Simulation summary

When Ni2 P2 Tb1(100) surface (I4/mmm) (thickness t = 3.8 Å) is calculated with GGA-PBEsol, the mean nearest-neighbour (NN) spacing is 2.294 Å, the slab thickness d between the centres of the outermost atoms is 2.104 Å and the shortest interatomic distance d_min is 2.179 Å.
We ran GGA-PBEsol on a (101)-cut slab of La3 N6 Ta2 (~12 Å thick, outermost Ta replaced by Sb) and found that its mean nearest-neighbour (NN) spacing is 2.124 Å, its thickness between the outermost atoms is 11.73 Å and its first-neighbor distance from a substitutional site to the film's host atoms is 2.042 Å.
When Al1 Ge1 Sc1(100) surface (P4/nmm) (thickness t = 11.6 Å) is calculated with r²SCAN, the mean nearest-neighbour (NN) spacing is 2.658 Å, the slab thickness d between the centres of the outermost atoms is 10.04 Å and the shortest interatomic distance d_min is 2.557 Å.
We ran HSE on the (010) surface of KAsF6 (C2/m) (3.8 Å film) and found that its mean nearest-neighbour (NN) spacing is 1.842 Å, its slab thickness d between the centres of the outermost atoms is 2.424 Å and its shortest interatomic distance d_min is 1.733 Å.
We ran HSE on the (010) surface of Mg3HfTi2N6 (C2/m) (9.2 Å film) and found that its mean nearest-neighbour (NN) spacing is 1.999 Å, its slab thickness d between the centres of the outermost atoms is 7.688 Å and its shortest interatomic distance d_min is 1.931 Å.
We ran GGA-PBEsol on the (101) surface of InBi (P4/nmm) (3.5 Å film) and found that its mean nearest-neighbour (NN) spacing is 2.978 Å, its slab thickness d between the centres of the outermost atoms is 1.661 Å and its shortest interatomic distance d_min is 2.978 Å.
When the (100) surface of Li2ZnSiS4 (I-4) (11.1 Å film) is calculated with HSE, the mean nearest-neighbour (NN) spacing is 2.207 Å, the slab thickness d between the centres of the outermost atoms is 11.06 Å and the shortest interatomic distance d_min is 2.074 Å.
We ran GGA-PBEsol on the (010) surface of ScBi2AlO6 (P21/c) (11.2 Å film) and found that its mean nearest-neighbour (NN) spacing is 1.996 Å, its slab thickness d between the centres of the outermost atoms is 10.40 Å and its shortest interatomic distance d_min is 1.801 Å.